Task: estimate the DFT-LDA result for Ta2VC3 [I4/mmm] (+1.5% biaxial strain in the (001) plane, other dimensions held).
Answer: density of states within about 0.2 eV of the Fermi level 0.428 states/eV per atom, energy relative to the unstrained cell 12.75 meV/atom and mean in-plane stress, positive in tension 12.58 GPa

Q: What does rSCAN give for tetragonal TiNiSi2 [P4/mmm, no. 123]?
A: The density of states within about 0.2 eV of the Fermi level is 0.449 states/eV per atom and the mean Fermi velocity is 4.420 10⁵ m/s.